DFT results

Within DFT (r2SCAN), an H atom (neighbours Zn at 1.89 Å (which has 3 O), In at 2.12 Å (4 O), In at 2.16 Å (4 O), In at 2.17 Å (5 O); nearest O at 2.60 and 2.63 Å) at an O vacancy holding one H (charge 0; as H on metal; the missing O was bonded to 3 In and 1 Zn; nearest metals Zn at 1.8 Å, In at 1.9 Å, In at 2.3 Å, In at 2.3 Å and Ga at 3.5 Å) in amorphous-phase InGaZnO4 (remark: not checked against measurements; a learned potential made the glass; it may ionize in a larger cell; this form is never the stable one in HSE06) is found to have a ¹H isotropic hyperfine coupling constant of 128 MHz, a ¹H hyperfine interaction along the principal axis of weakest coupling of 121 MHz, an intermediate-magnitude principal value of the ¹H hyperfine tensor of 124 MHz and a largest-magnitude principal value of the ¹H hyperfine tensor of 139 MHz.
Within ωB97M-V/C-PCM//B3LYP-D4, the aqueous silicon oxynitride etch step in which water breaks the Si-O bond of the model cluster Si(NH2)3-OSiH3 with the help of NH3 (explicit solvation by 3 further H2O, 1 mol dm⁻³ etchant, by an associative mechanism) (remark: this method missed its lab check) is found to have a G_rel of the reactant complex (RC) at 25 °C, with the infinitely separated reactants set to zero of 29.9 kJ/mol, a free energy of TS1 (Si–O formation with H transfer) relative to the isolated reactants at 25 °C of 62.0 kJ/mol, a Gibbs energy change from the separated reactants to the first intermediate (adduct) at 25 °C of 61.4 kJ/mol, a ΔG of the second intermediate vs. separated reactants (adduct, 25 °C) of 6.9 kJ/mol, a ΔG(TS3, Si–O cleavage) vs. separated reactants at 25 °C of 76.8 kJ/mol and a Gibbs energy ΔG of the post-reactive complex relative to the reactants at infinite separation (25 °C) of -3.0 kJ/mol.
Substitutional Sn on the Si site paired with Na at an interstitial site in low quartz (O2Si) (ground-state configuration in each charge state) was studied in hybrid DFT (HSE06) (remark: not checked against measurements), where its formation energy relative to the unstrained crystal at -1.5% hydrostatic volume strain, charge +1, Fermi energy at the valence band edge equals 79 meV, its formation energy relative to the unstrained crystal at +1.5% hydrostatic volume strain, charge +1, Fermi energy at the valence band edge equals -68 meV, its ΔE_form (-2% biaxial strain, (001) plane, q = +1, E_F at VBM) equals 210 meV, its ΔE_form (+2% biaxial strain, (001) plane, q = +1, E_F at VBM) equals -165 meV, its E_form(ε = -1%) − E_form(ε = 0), uniaxial σ ∥ [100], q = +1, E_F = E_V, lowest-energy orientation equals -8 meV and its E_form(ε = +1%) − E_form(ε = 0), uniaxial σ ∥ [100], q = +1, E_F = E_V, lowest-energy orientation equals -62 meV.
Substitutional W on the Hf site paired with H at an interstitial site in HfO4Zr (space group Pc) (polar orthorhombic phase, Hf and Zr in alternate (001) planes, charge 0, spin 1/2, about C1 symmetry, nucleus: Zr with 7 O at 2.04 to 2.26 Å, 3.49 Å from the atom with the most spin) was studied in r2SCAN on HSE06 geometries, where its spin density integrated over the atom's Voronoi cell equals 0.004 electrons.